Computed values

| crystal | space group | method | result |
|---|---|---|---|
| tetragonal Ca2Cu4AsP3 | P-4m2, #115 | r2SCAN | ħω_p (intraband, unscreened) 4.67 eV; minimum Drude plasma frequency over polarization directions 2.18 eV; lowest volume plasmon energy Ep 16.13 eV; opaque-surface solar absorptance α_sol 49 %; visible light transmission (VLT) through a 10 nm film 49 %; spectral width of the hyperbolic regime 0.81 eV |
| orthorhombic Ca3Pd3Ge | Cmcm, #63 | r2SCAN | ħω_p (intraband, unscreened) 3.20 eV; minimum Drude plasma frequency over polarization directions 2.14 eV; lowest volume plasmon energy Ep 10.86 eV; plasmonic quality factor −ε1/ε2 at 633 nm 0.66; opaque-surface solar absorptance α_sol 39 %; visible light transmission (VLT) through a 10 nm film 43 % |
| tetragonal Ba2PtAu3In4 | P-4m2, #115 | r2SCAN | ħω_p (intraband, unscreened) 4.44 eV; minimum Drude plasma frequency over polarization directions 3.53 eV; lowest volume plasmon energy Ep 9.96 eV; plasmonic quality factor −ε1/ε2 at 633 nm 0.86; opaque-surface solar absorptance α_sol 34 %; visible light transmission (VLT) through a 10 nm film 34 % |
| tetragonal BaCaGa | P4/nmm, #129 | r2SCAN | ħω_p (intraband, unscreened) 1.88 eV; minimum Drude plasma frequency over polarization directions 1.53 eV; lowest volume plasmon energy Ep 8.90 eV; plasmonic quality factor −ε1/ε2 at 633 nm 0.10; opaque-surface solar absorptance α_sol 52 %; visible light transmission (VLT) through a 10 nm film 35 % |